formula; system; functional; remark; result
Nb_6/c-TaN(100) (clean surface, distorted cubic substrate); most stable configuration found, no reaction with the surface; PBEsol; "the same calculation in r2SCAN+rVV10 missed its lab check; rests on an intact structure that is metastable against reacting with the surface; a soft, vacancy-free slab, unlike the real crystal"; "binding energy per atom relative to isolated adatoms (positive = bound) 1.75 eV; dissociation energy for loss of one atom as an isolated adatom 2.61 eV; E/atom above the bulk metal 0.97 eV; fragmentation energy into adsorbed clusters of 4 and 2 atoms 2.08 eV; fragmentation energy into adsorbed clusters of 3 and 3 atoms 3.21 eV"
4-atom Mn cluster on the bare InP(110) surface; most stable configuration found, no reaction with the surface; rev-vdW-DF2; "the same calculation in r2SCAN+rVV10 missed its lab check; an atom lies within the surface; the intact adatom is only metastable; rests on an intact structure that is metastable against reacting with the surface; its magnetic state differs between methods"; "binding energy per atom relative to isolated adatoms (positive = bound) 0.64 eV; dissociation energy for loss of one atom as an isolated adatom 0.87 eV"
Al_6/β-Si3N4(10-10) with surface NH2 and NH densities of 4.5 and 4.5 nm⁻², respectively; most stable configuration found, no reaction with the surface; rev-vdW-DF2; "the same calculation in r2SCAN+rVV10 missed its lab check; may include a change of the surface itself; a cluster changed between flat and heaped in this method; the flat form isn't level"; "binding energy per atom relative to isolated adatoms (positive = bound) 1.11 eV; dissociation energy for loss of one atom as an isolated adatom 1.58 eV"
a 3-atom Sn cluster on Ir(111); lowest form found, unreacted with the surface; r2SCAN+rVV10; this method missed its lab check; "binding energy per atom relative to isolated adatoms (positive = bound) 0.05 eV; dissociation energy for loss of one atom as an isolated adatom 0.07 eV; per-atom atomization energy of the supported cluster, to free atoms and the bare surface 5.01 eV"
2-atom Mo cluster on the bare GaN(10-10) surface; most stable configuration found, no reaction with the surface; HSE06+D3(BJ)//r2SCAN+rVV10; "the same calculation in r2SCAN+rVV10 missed its lab check; the intact adatom is only metastable"; "binding energy per atom relative to isolated adatoms (positive = bound) 0.94 eV; dissociation energy for loss of one atom as an isolated adatom 1.88 eV"
Sn 3-atom cluster supported on TiN(111) with a complete O layer occupying the next layer of N sites; most stable configuration found, no reaction with the surface; r2SCAN+rVV10; "this method missed its lab check; an idealized termination"; "binding energy per atom relative to isolated adatoms (positive = bound) -0.28 eV; dissociation energy for loss of one atom as an isolated adatom -0.07 eV; per-atom atomization energy of the supported cluster, to free atoms and the bare surface 2.71 eV"
6-atom Mg cluster supported on α-cristobalite SiO2(101) with a single-silanol density of 4.9 nm⁻²; most stable configuration found, no reaction with the surface; HSE06+D3(BJ)//r2SCAN+rVV10; "the same calculation in r2SCAN+rVV10 missed its lab check; may include a change of the surface itself"; "binding energy per atom relative to isolated adatoms (positive = bound) 0.36 eV; per-atom atomization energy of the supported cluster, to free atoms and the bare surface 0.67 eV; fragmentation energy into adsorbed clusters of 4 and 2 atoms 0.78 eV"
a 6-atom Mg cluster on Mo(110); lowest form found, unreacted with the surface; PBEsol; "the same calculation in r2SCAN+rVV10 missed its lab check; a larger cell may hold a lower, longer shape"; "binding energy per atom relative to isolated adatoms (positive = bound) 0.12 eV; dissociation energy for loss of one atom as an isolated adatom 0.20 eV; E/atom above the bulk metal -0.62 eV; per-atom atomization energy of the supported cluster, to free atoms and the bare surface 2.34 eV; fragmentation energy into adsorbed clusters of 4 and 2 atoms 0.30 eV; fragmentation energy into adsorbed clusters of 3 and 3 atoms 0.30 eV"
a 6-atom Ti cluster on bare rutile TiO2(110); lowest form found, unreacted with the surface; HSE06+D3(BJ)//r2SCAN+rVV10; "the same calculation in r2SCAN+rVV10 missed its lab check; the intact adatom is only metastable; a larger cell may hold a lower, longer shape; rests on an intact structure that is metastable against reacting with the surface; the program warned about an electronic state; depends on the slab's thickness"; binding energy per atom relative to isolated adatoms (positive = bound) -0.32 eV
cluster of 6 Zn atoms on Ru(0001) precovered with 0.25 ML of O at hcp sites in a (2×2) pattern; most stable configuration found, no reaction with the surface; r2SCAN+rVV10; "this method missed its lab check; a larger cell may hold a lower, longer shape; rests on an intact structure that is metastable against reacting with the surface; the slab's magnetism may be an artefact"; "binding energy per atom relative to isolated adatoms (positive = bound) 0.29 eV; dissociation energy for loss of one atom as an isolated adatom 0.45 eV; E/atom above the bulk metal -0.08 eV; per-atom atomization energy of the supported cluster, to free atoms and the bare surface 1.77 eV; fragmentation energy into adsorbed clusters of 4 and 2 atoms 0.46 eV; fragmentation energy into adsorbed clusters of 3 and 3 atoms 0.74 eV"
Zn6 on S-deficient monolayer MoS2 (freestanding, one S vacancy per 16 top S sites); most stable configuration found, no reaction with the surface; r2SCAN+rVV10; "this method missed its lab check; each separated part has a vacancy of its own; a larger cell may hold a lower, longer shape"; "binding energy per atom relative to isolated adatoms (positive = bound) -0.14 eV; dissociation energy for loss of one atom as an isolated adatom -0.23 eV; fragmentation energy into adsorbed clusters of 4 and 2 atoms -0.27 eV; fragmentation energy into adsorbed clusters of 3 and 3 atoms -0.39 eV"
a 2-atom Ta cluster on monolayer 1T-SnS2; lowest form found, including any reaction with the surface; HSE06+D3(BJ)//r2SCAN+rVV10; "the same calculation in r2SCAN+rVV10 missed its lab check; it reacts with the surface, and a lower structure may well be missing; the program warned about an electronic state"; binding energy per atom relative to isolated adatoms (positive = bound) 0.83 eV
5-atom Re cluster on the bare MgO(100) surface; most stable configuration found, no reaction with the surface; r2SCAN+rVV10; this method missed its lab check; "binding energy per atom relative to isolated adatoms (positive = bound) 3.23 eV; dissociation energy for loss of one atom as an isolated adatom 4.35 eV; E/atom above the bulk metal 3.59 eV; per-atom atomization energy of the supported cluster, to free atoms and the bare surface 4.37 eV; fragmentation energy into adsorbed clusters of 3 and 2 atoms 5.89 eV"
a 6-atom Mn cluster on bare wurtzite ZnO(10-10); lowest form found, unreacted with the surface; rev-vdW-DF2; "the same calculation in r2SCAN+rVV10 missed its lab check; the intact adatom is only metastable; a larger cell may hold a lower, longer shape"; "binding energy per atom relative to isolated adatoms (positive = bound) 0.13 eV; dissociation energy for loss of one atom as an isolated adatom 0.14 eV"
a 3-atom Co cluster on bare AlN(10-10); lowest form found, unreacted with the surface; r2SCAN+rVV10; this method missed its lab check; "binding energy per atom relative to isolated adatoms (positive = bound) 0.63 eV; dissociation energy for loss of one atom as an isolated adatom 0.87 eV; per-atom atomization energy of the supported cluster, to free atoms and the bare surface 3.35 eV"
6-atom tungsten nucleus on the clean monoclinic WO3(001) surface; most stable configuration found, no reaction with the surface; rev-vdW-DF2; "the same calculation in r2SCAN+rVV10 missed its lab check; may include a change of the surface itself; an atom lies within the surface; includes the cost of raising sunken adatoms to the surface; rests on an intact structure that is metastable against reacting with the surface"; "binding energy per atom relative to isolated adatoms (positive = bound) -0.17 eV; dissociation energy for loss of one atom as an isolated adatom -0.17 eV"